Calculated properties

With HSE06, we obtain for C10H5F4MnO2 (space group P-1) a theoretical direct gap E_g^dir of 4.76 eV and a theoretical E_g (with SOC) of 4.76 eV.

Calculations on Sc6FeGa2 (space group P-62m, no. 189) with r²SCAN yield a main component V_zz of the EFG tensor at Fe of 1.80 ×10²¹ V/m², a (V_xx − V_yy)/V_zz at the Fe site of 0.00, a main component V_zz of the EFG tensor at Ga of 9.77 ×10²¹ V/m², a (V_xx − V_yy)/V_zz at the Ga site of 0.00, an absolute value of eQV_zz/h at the gallium nucleus of 40.4 MHz and a highest nuclear quadrupole resonance frequency of gallium of 20.2 MHz.